First-principles data

We ran DFT (PBEsol) on MgCuAgSiSe4 (I-4) (remark: doubtful) and found that its static dielectric constant is 10.6.
When spinel Mg2SiO4 (biaxially strained by +1% in the (110) plane) is calculated with DFT (PBEsol), the static dielectric constant is 8.2. Experiment gives unstrained Mg2SiO4 (forsterite, Pnma) a static permittivity of 6.22 (298 K, at 1 MHz).
When AuAg3CsRbP2 (Cm) is calculated with DFT (r2SCAN) (remark: doubtful), the static dielectric constant is 12.3.
When ordered Sc0.4In0.2Al0.4N (C2/m) is calculated with DFT (PBEsol), the static dielectric constant is 38.9.
We ran DFT (PBEsol) on ZnK2O2 (I4/mmm) and found that its static dielectric constant is 6.5.
We ran DFT (PBEsol) on KBr (P42/mnm) and found that its static dielectric constant is 3.5. Experimentally, KBr (Fm-3m) has a static permittivity of 4.66.
We ran DFT (r2SCAN) on SnRaLiNaSe4 (I-4) (under uniaxial strain of +3.6% in the [001] direction, other dimensions fixed) and found that its static dielectric constant is 9.9.
We ran DFT (PBEsol) on ordered Zn0.5Hg0.5SiO3 (R3) and found that its static dielectric constant is 29.6.
We ran DFT (PBEsol) on ScZnCuSe3 (Cm) (remark: doubtful) and found that its static dielectric constant is 11.8.
We ran DFT (r2SCAN) on Cs2SiAs2 (Ibam) and found that its static dielectric constant is 9.5.
We ran DFT (PBEsol) on SrO (F-43m) (lattice fixed to that of BaO) and found that its static dielectric constant is 8.9. In experiments on unstrained SrO (Fm-3m), the static permittivity is 13.3 (273 K, at 2 MHz).
When Cd2HgBeS4 (Pmm2) is calculated with DFT (PBEsol) (remark: doubtful), the static dielectric constant is 11.7.
When SrAl2Te4 (P4/nbm) (-3% biaxial strain in the (110) plane, other dimensions held) is calculated with DFT (r2SCAN), the static dielectric constant is 10.1.
We ran DFT (PBEsol) on ordered Ba0.5Sr0.5ClBr (P4mm) and found that its static dielectric constant is 8.2.
When SrLiAs (P-6m2) (lattice fixed to that of LiBaAs) is calculated with DFT (PBEsol) (remark: doubtful), the static dielectric constant is 33.0.
When Sr2BaO3 (Immm) is calculated with DFT (PBEsol) (remark: doubtful: two programs disagree under PBEsol), the static dielectric constant is 34.1.